{"formula": "ordered Ga0.125Al0.875N", "sg": "Cm, #8", "case": "Ir(Ga), an ordered alloy", "xc": "DD-RSH-CAM", "distance from the Ir atom to its nearest neighbour, N (charge -1) [Å]": 2.12, "displacement of the Ir atom from the lattice site (charge -1) [Å]": 0.10, "distance from the Ir atom to its nearest neighbour, N (charge -2) [Å]": 2.03, "displacement of the Ir atom from the lattice site (charge -2) [Å]": 0.44, "distance from the Ir atom to its nearest neighbour, N (charge -3) [Å]": 2.02, "displacement of the Ir atom from the lattice site (charge -3) [Å]": 0.54}